Calculated properties

DFT (r2SCAN) predicts that a magnesium substitutional on indium (Mg_In) (site 3 of 3) in Ba2Ag3In4Ga (space group C222) (substitution level 1/12) has a substitution energy of 0.57 eV. r2SCAN+rVV10 gives Sb substituting for S (site 1 of 2) in SnS (space group P4/m) (1 in 16) (remark: doubtful: it includes the strain energy of another functional's geometry) a substitution energy of 1.69 eV. PET-OMat-S (machine-learned potential) predicts that a nickel substitutional on tin (Ni_Sn) in stannite copper cadmium tin selenide (space group I-42m) (substitution level 1/4) has a substitution energy of 1.22 eV. PET-OMat-S (machine-learned potential) predicts that a silicon substitutional on carbon (Si_C) in BaNCOI (space group Pnma) (substitution level 1/8) has a substitution energy of 0.89 eV. DFT (PBEsol) predicts that an aluminum substitutional on nickel (Al_Ni) in Ti2NiB2 (space group P4/mbm) (substitution level 1/8) has a substitution energy of 0.26 eV. r2SCAN+SOC predicts that a copper substitutional on zinc (Cu_Zn) (site 3 of 4) in Zn2SSe (space group Pmc2_1) (substitution level 1/16) has a substitution energy of 1.73 eV. SCAN predicts that a chlorine substitutional on tellurium (Cl_Te) in FrKAg2Te2 (space group P-3m1) (substitution level 1/8) (remark: doubtful: it includes the strain energy of another functional's geometry) has a substitution energy of 0.36 eV. hybrid DFT (HSE06) gives a selenium substitutional on zinc (Se_Zn) in stannite CZTS (substitution level 1/4) a substitution energy of 3.87 eV.